Relaxed structures from a DFT study of Ti substituting for Si at the (111) twin boundary in MnP-type NiSi

They can include metastable forms and reference structures, such as a clean host or a free molecule. Learned potentials proposed many of the starting structures, and made any amorphous part.

A periodic cell (Ni120Si119Ti), relaxed in r2SCAN with the first 42 atoms held:
240
Lattice="10.3848 6.2326 0 -7.9396 6.2326 0 0 0 25.4229" pbc="T T T"
Ni 0.103 1.314 0
Ni -0.793 5.013 0
Ni 5.316 5.013 0
Ni -1.729 7.547 0
Ni 4.38 7.547 0
Ni 3.484 11.246 0
Si -4.029 7.242 1.133
Si 2.079 7.241 1.133
Si 8.188 7.241 1.133
Ni 2.18 2.553 1.3
Si -0.035 3.245 1.3
Si -2.482 4.264 1.333
Si 3.626 4.264 1.333
Ni 0.349 8.785 1.3
Ni 6.457 8.785 1.3
Si -1.867 9.478 1.3
Si 4.241 9.478 1.3
Si 1.794 10.497 1.333
Ni -4.705 5.041 1.553
Ni 1.403 5.041 1.553
Ni 7.512 5.041 1.553
Si -6.441 6.582 1.653
Si -0.333 6.581 1.653
Si 5.776 6.581 1.653
Si -6.441 6.582 23.769
Si -0.333 6.581 23.769
Si 5.776 6.581 23.769
Ni -4.705 5.041 23.87
Ni 1.403 5.041 23.87
Ni 7.512 5.041 23.87
Ni 2.18 2.553 24.123
Si -0.035 3.245 24.123
Si -2.482 4.264 24.09
Si 3.626 4.264 24.09
Ni 0.349 8.785 24.123
Ni 6.457 8.785 24.123
Si -1.867 9.478 24.123
Si 4.241 9.478 24.123
Si 1.794 10.497 24.09
Si -4.029 7.242 24.29
Si 2.079 7.241 24.29
Si 8.188 7.241 24.29
Ni -2.556 6.247 2.494
Ni 3.552 6.247 2.485
Ni 9.658 6.246 2.49
Ni -1.698 2.531 2.758
Ni -3.526 8.758 2.761
Ni 2.576 8.76 2.757
Si 2.137 2.176 3.506
Si 0.302 8.412 3.508
Si 6.41 8.414 3.505
Ni 0.425 3.699 3.673
Ni -1.413 9.928 3.689
Ni 4.697 9.93 3.675
Si -4.293 5.482 3.814
Si 1.816 5.483 3.813
Si 7.92 5.483 3.812
Si -1.825 4.499 3.905
Si 4.279 4.499 3.888
Si 2.444 10.729 3.892
Ni -6.527 6.243 4.001
Ni -0.418 6.247 4.012
Ni 5.69 6.244 4.001
Si -0.305 1.541 4.249
Si 3.966 7.768 4.249
Si -2.138 7.767 4.263
Ni -4.392 7.482 5
Ni 1.708 7.478 4.996
Ni 7.823 7.487 4.992
Ni 2.566 3.74 5.244
Ni -3.547 3.743 5.253
Ni 0.724 9.971 5.256
Si 0.303 3.446 5.96
Si -1.528 9.653 5.982
Si 4.575 9.658 5.959
Ni -1.406 4.972 6.209
Ni 4.707 4.963 6.172
Ni 2.875 11.191 6.171
Si -6.123 6.733 6.315
Si -0.002 6.735 6.344
Si 6.101 6.729 6.313
Si -3.662 5.733 6.399
Si 2.445 5.73 6.399
Si 8.561 5.739 6.386
Ni -0.432 1.274 6.534
Ni 3.844 7.495 6.537
Ni -2.26 7.491 6.559
Si -2.141 2.806 6.764
Si 3.965 2.795 6.774
Si 2.121 9.013 6.766
Ni 1.707 2.494 7.469
Ni -0.137 8.704 7.521
Ni 5.979 8.713 7.473
Ni -5.385 4.979 7.715
Ni 0.721 4.992 7.735
Ni 6.843 4.985 7.712
Si -1.497 4.706 8.537
Si 4.578 4.708 8.453
Si 2.741 10.92 8.451
Ni -3.258 6.209 8.718
Ni 2.851 6.222 8.71
Ni 8.963 6.234 8.687
Si -0.019 1.753 8.819
Si 4.256 7.96 8.822
Si -5.484 6.987 8.893
Si 6.718 6.971 8.913
Si -1.846 7.929 8.864
Ni -2.267 2.522 9.033
Si 0.618 6.939 9.005
Ni 3.831 2.555 9.076
Ni 2.009 8.755 9.055
Si -3.975 4.037 9.203
Si 2.128 4.082 9.213
Si 0.332 10.316 9.212
Ni 5.997 3.736 9.915
Ni 4.133 9.932 9.948
Ni -0.072 3.704 9.978
Ni -7.228 6.203 10.196
Ni 4.958 6.217 10.241
Ni -1.09 6.191 10.389
Si -3.387 5.853 11.033
Si 2.661 5.832 11.083
Si 8.879 5.956 11.057
Ni -5.031 7.392 11.148
Ni 1.039 7.468 11.247
Ni 7.131 7.455 11.166
Si 0.709 1.924 11.308
Si -1.152 8.32 11.302
Si -1.84 3.037 11.359
Si 4.399 2.962 11.416
Ni 2.24 3.592 11.365
Ni -4.074 3.667 11.414
Si 4.886 8.189 11.381
Si 2.476 9.246 11.421
Ni 0.281 10.007 11.425
Si -5.78 5.22 11.579
Si 6.458 5.259 11.577
Ni -0.998 1.293 12.712
Ti 0.247 4.042 12.709
Ni -2.156 4.917 12.711
Ni 4.161 4.904 12.71
Si -0.431 6.431 12.713
Ni -2.757 7.432 12.711
Ni 3.209 7.43 12.711
Ni 2.333 11.192 12.711
Si -5.78 5.221 13.844
Si 6.458 5.258 13.846
Si 4.398 2.962 14.007
Ni -4.074 3.667 14.009
Si 4.886 8.188 14.041
Si 2.476 9.246 14.001
Ni 0.28 10.007 13.998
Si 0.709 1.924 14.116
Si -1.84 3.038 14.063
Ni 2.24 3.592 14.056
Si -1.152 8.319 14.121
Ni 1.039 7.468 14.176
Si 2.662 5.832 14.339
Ni -5.031 7.392 14.276
Ni 7.131 7.455 14.256
Si -3.387 5.854 14.389
Si 8.879 5.956 14.366
Ni -1.091 6.191 15.035
Ni -7.228 6.203 15.227
Ni 4.958 6.216 15.183
Ni -0.072 3.704 15.444
Ni 5.998 3.735 15.508
Ni 4.133 9.932 15.474
Si -3.975 4.037 16.219
Si 2.128 4.082 16.209
Si 0.332 10.316 16.211
Ni 3.83 2.555 16.346
Ni -2.267 2.523 16.388
Si 0.617 6.939 16.418
Ni 2.009 8.754 16.367
Si -5.485 6.987 16.53
Si 6.718 6.971 16.51
Si -0.019 1.754 16.604
Si -1.847 7.928 16.56
Si 4.256 7.96 16.601
Ni -3.259 6.209 16.704
Ni 2.85 6.222 16.713
Ni 8.963 6.234 16.736
Si -1.498 4.706 16.886
Si 4.577 4.707 16.97
Si 2.741 10.919 16.971
Ni -5.385 4.979 17.708
Ni 0.722 4.992 17.688
Ni 6.843 4.985 17.711
Ni -0.137 8.703 17.903
Ni 5.979 8.712 17.95
Ni 1.708 2.494 17.954
Si 3.965 2.794 18.649
Si -2.14 2.806 18.658
Si 2.122 9.013 18.657
Ni -0.432 1.274 18.889
Ni -2.26 7.491 18.865
Ni 3.844 7.494 18.886
Si -3.662 5.733 19.023
Si 2.445 5.73 19.023
Si 8.562 5.74 19.036
Si -6.123 6.733 19.108
Si -0.003 6.735 19.079
Si 6.101 6.729 19.11
Ni -1.407 4.972 19.214
Ni 4.707 4.963 19.251
Ni 2.875 11.191 19.251
Si -1.528 9.653 19.442
Si 0.303 3.447 19.463
Si 4.575 9.658 19.464
Ni -3.547 3.743 20.169
Ni 2.566 3.74 20.178
Ni 0.723 9.972 20.166
Ni -4.393 7.481 20.422
Ni 1.708 7.478 20.426
Ni 7.823 7.487 20.43
Si -0.306 1.541 21.174
Si -2.138 7.768 21.161
Si 3.966 7.768 21.174
Ni -6.526 6.243 21.421
Ni -0.417 6.246 21.41
Ni 5.69 6.244 21.421
Si -1.825 4.5 21.517
Si 4.279 4.499 21.535
Si 2.444 10.728 21.53
Si -4.293 5.481 21.609
Si 1.816 5.483 21.61
Si 7.92 5.483 21.611
Ni -1.412 9.928 21.736
Ni 4.697 9.93 21.749
Ni 0.425 3.698 21.751
Si 2.137 2.176 21.918
Si 0.302 8.412 21.916
Si 6.41 8.413 21.918
Ni -1.699 2.531 22.665
Ni -3.527 8.759 22.662
Ni 2.576 8.759 22.666
Ni -2.555 6.246 22.929
Ni 3.553 6.247 22.937
Ni 9.659 6.245 22.933

A periodic cell (Ni120Si119Ti), relaxed in r2SCAN with the first 42 atoms held:
240
Lattice="10.3848 6.2326 0 -7.9396 6.2326 0 0 0 25.4229" pbc="T T T"
Ni 0.103 1.314 0
Ni -0.793 5.013 0
Ni 5.316 5.013 0
Ni -1.729 7.547 0
Ni 4.38 7.547 0
Ni 3.484 11.246 0
Si -4.029 7.242 1.133
Si 2.079 7.241 1.133
Si 8.188 7.241 1.133
Ni 2.18 2.553 1.3
Si -0.035 3.245 1.3
Si -2.482 4.264 1.333
Si 3.626 4.264 1.333
Ni 0.349 8.785 1.3
Ni 6.457 8.785 1.3
Si -1.867 9.478 1.3
Si 4.241 9.478 1.3
Si 1.794 10.497 1.333
Ni -4.705 5.041 1.553
Ni 1.403 5.041 1.553
Ni 7.512 5.041 1.553
Si -6.441 6.582 1.653
Si -0.333 6.581 1.653
Si 5.776 6.581 1.653
Si -6.441 6.582 23.769
Si -0.333 6.581 23.769
Si 5.776 6.581 23.769
Ni -4.705 5.041 23.87
Ni 1.403 5.041 23.87
Ni 7.512 5.041 23.87
Ni 2.18 2.553 24.123
Si -0.035 3.245 24.123
Si -2.482 4.264 24.09
Si 3.626 4.264 24.09
Ni 0.349 8.785 24.123
Ni 6.457 8.785 24.123
Si -1.867 9.478 24.123
Si 4.241 9.478 24.123
Si 1.794 10.497 24.09
Si -4.029 7.242 24.29
Si 2.079 7.241 24.29
Si 8.188 7.241 24.29
Ni -2.553 6.25 2.483
Ni 3.556 6.246 2.476
Ni 9.656 6.242 2.493
Ni 2.576 8.761 2.748
Ni -1.698 2.526 2.754
Ni -3.528 8.756 2.761
Si 2.136 2.165 3.498
Si 0.298 8.412 3.5
Si 6.415 8.406 3.499
Ni 0.426 3.691 3.664
Ni -1.415 9.924 3.693
Ni 4.703 9.931 3.655
Si -4.288 5.479 3.805
Si 1.817 5.476 3.799
Si 7.925 5.466 3.812
Si -1.821 4.501 3.88
Si 4.281 4.498 3.879
Si 2.449 10.722 3.897
Ni -6.525 6.235 4.003
Ni -0.413 6.245 4
Ni 5.694 6.24 3.994
Si -0.301 1.534 4.241
Si 3.973 7.773 4.223
Si -2.139 7.762 4.26
Ni -4.395 7.467 4.993
Ni 1.714 7.478 4.973
Ni 7.833 7.468 4.973
Ni -3.536 3.743 5.223
Ni 2.572 3.721 5.222
Ni 0.73 9.959 5.251
Si 0.311 3.426 5.949
Si 4.575 9.667 5.934
Si -1.515 9.658 5.992
Ni 4.704 4.947 6.163
Ni -1.399 4.968 6.164
Ni 2.859 11.178 6.191
Si 2.447 5.723 6.336
Si -6.119 6.71 6.321
Si -0.004 6.737 6.322
Si 6.099 6.726 6.291
Si -3.658 5.718 6.399
Si 8.54 5.719 6.404
Ni -0.428 1.253 6.525
Ni 3.85 7.496 6.488
Ni -2.261 7.482 6.55
Si -2.123 2.801 6.725
Si 3.961 2.768 6.756
Si 2.124 8.993 6.761
Ni 6.01 8.746 7.416
Ni 1.708 2.474 7.467
Ni -0.13 8.697 7.514
Ni -5.381 4.96 7.717
Ni 0.719 4.98 7.684
Ni 6.813 4.985 7.761
Si 4.545 4.622 8.433
Si -1.512 4.712 8.463
Si 2.755 10.863 8.47
Ni 2.878 6.195 8.584
Ni -3.259 6.191 8.722
Ni 9.004 6.179 8.693
Si 0.011 1.697 8.818
Si 6.845 7.042 8.78
Si 4.278 7.952 8.762
Si -5.486 6.951 8.907
Si -1.847 7.926 8.851
Ni -2.216 2.551 9.011
Si 0.659 6.919 8.983
Ni 3.832 2.508 9.055
Ni 2.026 8.71 9.057
Si -3.978 4.022 9.211
Si 2.117 4.069 9.17
Si 0.307 10.254 9.247
Ni 5.173 6.185 9.936
Ni -0.159 3.665 9.951
Ni 5.951 3.678 9.967
Ni 4.131 9.881 9.964
Ni -7.221 6.155 10.214
Ni -1.122 6.186 10.281
Ti 3.138 5.732 11.146
Si -3.356 5.822 11.069
Si 8.856 5.866 11.053
Ni 7.152 7.401 11.116
Ni -5.074 7.365 11.169
Ni 2.056 3.547 11.311
Ni 1.015 7.406 11.25
Si 4.89 8.045 11.321
Si 0.607 1.879 11.365
Si -1.825 2.97 11.405
Ni -4.062 3.6 11.407
Si -1.211 8.198 11.381
Si 2.447 9.182 11.425
Si 4.272 3.03 11.5
Si 0.474 5.19 11.539
Ni 0.208 9.93 11.465
Si -5.756 5.169 11.584
Si 6.326 5.232 11.584
Ni -1.065 1.211 12.715
Ni -1.907 4.913 12.691
Ni -2.888 7.428 12.709
Ni 2.333 11.147 12.686
Ni 3.228 7.497 12.79
Ni 4.349 4.857 13.133
Si 0.356 5.23 13.818
Si -5.745 5.186 13.853
Si 6.559 5.264 13.862
Si 0.658 1.957 14.03
Si -1.772 2.995 14.013
Ni -3.983 3.68 14.028
Ni 2.1 3.691 13.974
Si -1.161 8.191 14.022
Ni 0.288 9.91 14.041
Si 4.293 2.84 14.111
Si 4.95 8.217 14.066
Si 2.509 9.273 14.057
Ni -5.087 7.37 14.298
Ni 1.059 7.432 14.251
Ni 7.171 7.437 14.283
Si -3.305 5.868 14.375
Si 2.77 5.895 14.403
Si 8.919 5.885 14.377
Ni -7.201 6.214 15.218
Ni -1.078 6.221 15.207
Ni 5.033 6.225 15.249
Ni 5.946 3.717 15.428
Ni -0.102 3.706 15.464
Ni 4.174 9.948 15.525
Si 2.159 4.043 16.206
Si -3.946 4.061 16.233
Si 0.301 10.287 16.231
Ni -2.235 2.539 16.386
Ni 3.871 2.504 16.441
Ni 2.023 8.781 16.387
Si 0.642 6.993 16.528
Si 6.756 6.999 16.545
Si 0.009 1.737 16.605
Si -5.473 6.966 16.556
Si -1.815 7.981 16.59
Si 4.283 7.961 16.621
Ni -3.227 6.222 16.725
Ni 2.863 6.221 16.73
Ni 8.984 6.223 16.722
Si -1.504 4.694 16.956
Si 4.578 4.686 16.977
Si 2.763 10.933 16.983
Ni -5.36 4.981 17.733
Ni 0.742 4.988 17.699
Ni 6.836 4.993 17.701
Ni 1.719 2.492 17.962
Ni -0.109 8.728 17.966
Ni 5.996 8.732 17.972
Si -2.126 2.802 18.672
Si 3.976 2.803 18.707
Si 2.145 9.031 18.679
Ni -0.421 1.267 18.893
Ni -2.256 7.509 18.883
Ni 3.851 7.5 18.898
Si -3.643 5.743 19.042
Si 2.457 5.734 19.036
Si 8.563 5.735 19.031
Si -6.106 6.734 19.121
Si 0.002 6.735 19.109
Si 6.102 6.738 19.113
Ni -1.392 4.972 19.247
Ni 4.713 4.97 19.262
Ni 2.88 11.202 19.263
Si 0.313 3.441 19.465
Si -1.516 9.677 19.469
Si 4.582 9.667 19.48
Ni -3.537 3.746 20.181
Ni 2.565 3.746 20.193
Ni 0.739 9.977 20.189
Ni -4.384 7.483 20.449
Ni 1.722 7.481 20.439
Ni 7.828 7.484 20.431
Si -0.302 1.538 21.179
Si -2.131 7.773 21.176
Si 3.977 7.77 21.184
Ni -6.519 6.245 21.428
Ni -0.411 6.246 21.421
Ni 5.699 6.244 21.427
Si -1.822 4.501 21.534
Si 4.286 4.501 21.543
Si 2.455 10.733 21.542
Si -4.286 5.48 21.619
Si 1.82 5.484 21.619
Si 7.93 5.485 21.617
Ni 0.425 3.699 21.753
Ni -1.402 9.931 21.756
Ni 4.706 9.929 21.762
Si 2.136 2.18 21.925
Si 0.308 8.411 21.922
Si 6.418 8.411 21.92
Ni -1.696 2.529 22.667
Ni -3.525 8.76 22.669
Ni 2.58 8.76 22.67
Ni -2.551 6.248 22.94
Ni 3.555 6.249 22.941
Ni 9.665 6.249 22.941

A slab (Ni120Si119Ti), relaxed in r2SCAN with the first 42 atoms held:
240
Lattice="10.3848 6.2326 0 -7.9396 6.2326 0 0 0 37.08" pbc="T T F"
Si -6.46 6.604 17.323
Si -0.352 6.603 17.323
Si 5.756 6.603 17.323
Ni -4.723 5.061 17.432
Ni 1.385 5.062 17.432
Ni 7.494 5.061 17.432
Si -2.501 4.282 17.643
Si 3.607 4.282 17.643
Si 1.776 10.515 17.643
Ni 2.162 2.571 17.686
Si -0.055 3.265 17.675
Ni 0.33 8.804 17.686
Ni 6.438 8.804 17.686
Si -1.886 9.498 17.675
Si 4.222 9.498 17.675
Si -4.05 7.264 17.844
Si 2.059 7.263 17.844
Si 8.167 7.263 17.844
Ni 0.085 1.333 18.978
Ni -0.811 5.036 18.977
Ni 5.298 5.035 18.977
Ni -1.746 7.565 18.978
Ni 4.362 7.565 18.978
Ni 3.466 11.268 18.977
Si -4.04 7.27 20.108
Si 2.068 7.269 20.108
Si 8.176 7.269 20.108
Ni 2.168 2.575 20.275
Si -0.048 3.268 20.272
Si -2.494 4.283 20.309
Si 3.614 4.283 20.309
Ni 0.337 8.808 20.275
Ni 6.445 8.808 20.275
Si -1.879 9.5 20.272
Si 4.229 9.5 20.272
Si 1.783 10.516 20.309
Ni -4.713 5.064 20.511
Ni 1.395 5.064 20.511
Ni 7.504 5.064 20.511
Si -6.449 6.605 20.629
Si -0.341 6.605 20.629
Si 5.767 6.605 20.629
Ni -0.959 0.999 6.498
Ni -2.79 7.231 6.498
Ni 3.318 7.231 6.498
Ni -1.701 4.898 6.861
Ni 4.408 4.898 6.861
Ni 2.576 11.131 6.861
Si -5.63 5.253 7.185
Si 0.479 5.253 7.185
Si 6.587 5.253 7.185
Si 0.718 1.932 7.529
Si -1.791 2.801 7.473
Si 4.317 2.801 7.473
Si -1.114 8.165 7.529
Si 4.994 8.165 7.529
Si 2.486 9.034 7.473
Ni -3.951 3.648 7.61
Ni 2.157 3.648 7.61
Ni 0.326 9.881 7.61
Ni -5.073 7.369 7.869
Ni 1.035 7.369 7.869
Ni 7.143 7.369 7.869
Si -3.355 5.816 8.052
Si 2.753 5.816 8.052
Si 8.861 5.816 8.052
Ni -7.152 6.216 8.806
Ni -1.044 6.216 8.806
Ni 5.064 6.216 8.806
Ni -0.139 3.712 8.914
Ni 5.969 3.712 8.915
Ni 4.138 9.944 8.914
Si -4.018 4.026 9.793
Si 2.09 4.027 9.793
Si 0.259 10.259 9.794
Ni -2.256 2.536 9.916
Ni 3.852 2.536 9.916
Ni 2.021 8.768 9.916
Si 0.003 1.757 10.109
Si -5.477 6.989 10.11
Si 0.631 6.989 10.11
Si 6.739 6.989 10.11
Si -1.829 7.99 10.109
Si 4.279 7.99 10.109
Ni -3.238 6.219 10.315
Ni 2.87 6.219 10.315
Ni 8.979 6.219 10.315
Si -1.514 4.672 10.481
Si 4.594 4.672 10.481
Si 2.763 10.905 10.481
Ni -5.391 4.995 11.281
Ni 0.717 4.995 11.281
Ni 6.825 4.995 11.281
Ni 1.692 2.5 11.53
Ni -0.14 8.733 11.53
Ni 5.968 8.733 11.53
Si -2.159 2.814 12.207
Si 3.949 2.814 12.207
Si 2.118 9.047 12.207
Ni -0.444 1.292 12.439
Ni -2.275 7.525 12.439
Ni 3.833 7.525 12.439
Si -3.675 5.759 12.604
Si 2.433 5.759 12.604
Si 8.542 5.759 12.604
Si -6.136 6.748 12.669
Si -0.028 6.747 12.669
Si 6.08 6.747 12.669
Ni -1.427 4.983 12.791
Ni 4.681 4.983 12.791
Ni 2.849 11.216 12.791
Si 0.281 3.453 13.023
Si -1.55 9.685 13.023
Si 4.558 9.685 13.023
Ni -3.56 3.758 13.736
Ni 2.548 3.759 13.736
Ni 0.717 9.991 13.736
Ni -4.41 7.507 13.99
Ni 1.698 7.507 13.989
Ni 7.807 7.507 13.99
Si -0.322 1.557 14.73
Si -2.154 7.79 14.73
Si 3.954 7.79 14.73
Ni -6.544 6.264 14.98
Ni -0.436 6.264 14.98
Ni 5.672 6.264 14.98
Si -1.845 4.519 15.084
Si 4.263 4.519 15.085
Si 2.432 10.751 15.084
Si -4.309 5.504 15.171
Si 1.799 5.504 15.171
Si 7.907 5.504 15.171
Ni 0.404 3.722 15.307
Ni -1.428 9.954 15.307
Ni 4.681 9.954 15.307
Si 2.115 2.201 15.479
Si 0.284 8.434 15.48
Si 6.393 8.434 15.48
Ni -1.717 2.547 16.22
Ni -3.549 8.78 16.219
Ni 2.56 8.78 16.219
Ni -2.574 6.267 16.495
Ni 3.535 6.267 16.495
Ni 9.643 6.267 16.495
Ni -2.56 6.272 21.45
Ni 3.55 6.271 21.446
Ni 9.654 6.266 21.457
Ni -1.708 2.552 21.733
Ni -3.536 8.782 21.737
Ni 2.568 8.786 21.734
Si 2.125 2.192 22.473
Si 0.293 8.434 22.477
Si 6.405 8.432 22.476
Ni 0.418 3.721 22.629
Ni 4.695 9.956 22.633
Ni -1.415 9.953 22.651
Si -4.298 5.505 22.77
Si 1.808 5.506 22.767
Si 7.92 5.498 22.778
Si -1.829 4.527 22.867
Si 4.279 4.525 22.86
Si 2.448 10.752 22.884
Ni -6.537 6.264 22.989
Ni -0.424 6.27 22.98
Ni 5.685 6.266 22.975
Si -0.309 1.564 23.215
Si -2.142 7.791 23.226
Si 3.967 7.795 23.21
Ni -4.4 7.496 23.962
Ni 1.71 7.508 23.956
Ni 7.825 7.503 23.953
Ni -3.551 3.765 24.205
Ni 2.563 3.751 24.188
Ni 0.732 9.985 24.222
Si 0.306 3.455 24.922
Si 4.568 9.685 24.923
Si -1.519 9.687 24.952
Ni -1.411 4.998 25.161
Ni 4.695 4.988 25.156
Ni 2.849 11.212 25.208
Si 2.441 5.752 25.295
Si 8.541 5.757 25.347
Si -6.113 6.736 25.307
Si 6.103 6.749 25.283
Si 0 6.753 25.314
Si -3.66 5.755 25.35
Ni -0.417 1.293 25.504
Ni -2.253 7.52 25.517
Ni 3.857 7.522 25.485
Si -2.135 2.828 25.703
Si 3.965 2.81 25.706
Si 2.124 9.025 25.749
Ni 1.719 2.505 26.43
Ni 5.993 8.743 26.425
Ni -0.126 8.721 26.475
Ni -5.36 4.965 26.677
Ni 0.743 4.981 26.657
Ni 6.84 5 26.71
Si 4.568 4.638 27.441
Si -1.493 4.711 27.47
Ni 2.909 6.194 27.537
Si 2.801 10.873 27.514
Ni -3.229 6.203 27.63
Ni 9.057 6.189 27.596
Si 0.051 1.746 27.826
Si 6.844 7.011 27.804
Si 4.309 7.944 27.83
Si -1.813 7.956 27.846
Si -5.48 6.952 27.876
Ni -2.194 2.531 27.964
Ni 3.858 2.492 27.967
Si 0.648 6.9 27.959
Ni 2.052 8.672 28.027
Si -3.957 4.039 28.189
Si 2.148 4.083 28.194
Si 0.339 10.267 28.202
Ni 5.986 3.73 28.922
Ni -0.142 3.732 28.98
Ni 4.135 9.917 29.034
Ni 5.192 6.132 29.054
Ni -7.208 6.22 29.245
Ni -1.175 6.22 29.277
Si -3.296 5.865 30.023
Si 8.97 5.911 29.985
Ti 2.969 6.153 30.021
Ni -5.11 7.407 30.092
Ni 7.141 7.386 30.059
Ni 0.799 7.448 30.193
Si -1.819 2.826 30.345
Si 4.252 2.937 30.349
Ni 2.107 3.66 30.346
Si 0.573 1.981 30.394
Ni -3.999 3.604 30.355
Si 4.877 8.081 30.362
Si -1.368 8.28 30.429
Si 2.437 8.937 30.38
Ni 0.303 9.904 30.382
Si 6.658 5.25 30.613
Si -5.573 5.251 30.609
Si 0.561 5.279 30.554
